## diamond cubic Si [Fd-3m], Sb on Si's site next to interstitial C, charge +2, spin 1/2, about Cs symmetry, nucleus: Si with 1 C at 1.77 Å and 2 Si at 2.29 Å, 1.77 Å from the atom with the most spin
r2SCAN on HSE06 geometries results
∫(ρ↑ − ρ↓) dV over the atom's Voronoi cell: 0.005 electrons